formula; space group; system; theory; remark; result
Y₂Ge₃; No. 71; point defect V_Ge× (9-fold site), supercell of 25 atoms; DFT (PBEsol); -; average DOS within approximately ±0.4 eV of the Fermi level 0.393 states/eV per atom
NbRbCl₆; No. 166; point defect Se_Cl, sublattice concentration 1/24; DD-r2SCANH; -; "computed largest gap near EF 3.328 eV; computed highest occupied to lowest unoccupied eigenvalue gap 3.328 eV; total spin moment per cell 1 Bohr magnetons; largest local magnetic moment (spin contribution) 0.581 Bohr magnetons"
AlGaAu₂Ba(1 0 0) surface; No. 129; film 9.2 angstroms in thickness; optB86b-vdW; -; computed E_gap 0.00 eV
PdPt₃Hf₂(1 1 0) surface; No. 99; film 9.7 angstroms in thickness; DFT (r2SCAN); -; "average nearest-neighbor distance 2.707 angstrom; vertical distance between the film's topmost and bottommost nuclei 7.172 angstrom; shortest interatomic distance 2.663 angstrom"
Al₃AgCo₂; No. 123; point defect V_Al× (8-fold site), supercell of 24 atoms; hybrid DFT (HSE06); -; average DOS within approximately ±0.4 eV of the Fermi level 0.174 states/eV per atom
Ga₃Pt₄CaSr₂; No. 21; point defect Co_Pt (site 3 of 3), sublattice concentration 1/12; HSE03; -; average DOS within approximately ±0.4 eV of the Fermi level 0.404 states/eV per atom
SnMgSi₂O₆; No. 146; atomically thin sheet, 3 monolayers; PBEsol+D3(BJ); doubtful; EA 0.88 eV
AlBN₂(1 0 0) surface; No. 115; film 12.6 angstroms in thickness; LAK; doubtful: it includes the strain energy of another functional's geometry; surface energy σ 1.88 J/m2
NbTa₇C₈; No. 10; -; r2SCAN+SOC; -; average DOS within approximately ±0.4 eV of the Fermi level 0.296 states/eV per atom
MnPt2Ni9; P-3m1; (0001) surface, 18.6 Å film; DFT (PBEsol); -; "average nearest-neighbor distance 2.493 angstrom; vertical distance between the film's topmost and bottommost nuclei 16.50 angstrom; shortest interatomic distance 2.465 angstrom"
Pt2Ni; I4/mmm; (001) surface, 5.5 Å film; MEAM (force field); -; surface energy σ 2.02 J/m2
PdCl₂; -; point defect V_Pd× in a sheet, supercell of 36 atoms; TASK; -; IP 6.79 eV